First-principles data

Task: estimate the rev-vdW-DF2 result for SiF2N(CH3)2 on the silicon-terminated (021) surface of C49-phase TiSi2 (lattice parameters a < c < b).
Answer: nearest-neighbour N_ads–Si_surf distance 1.96 Å, nearest-neighbour Si_ads–Ti_surf distance 2.56 Å, nearest-neighbour distance from adsorbate Si to surface Si 2.77 Å, C-N bond length of the adsorbed species 1.49 Å, N-Si bond length of the adsorbed species 1.91 Å and longest Si–F bond in the adsorbed species 1.63 Å

Task: estimate the r2SCAN+rVV10 result for atomic N adsorbed on Si(111), with one CH3 on each top Si atom (coverage 0.87 per nm²) (remark: a bond of the surface opens).
Answer: shortest interfacial N-Si bond, adsorbate N to substrate Si 1.73 Å